Calculated properties

formula	symmetry	case	theory	cell volume per atom [Å³ per atom]
Hf3ScTi4Si8	Pm	-	PET-OMat-S (machine-learned potential)	16.2
CoFeB	Ima2	(001) plane strained biaxially by -1.6%	MACE-MPA-0 (machine-learned potential)	8.6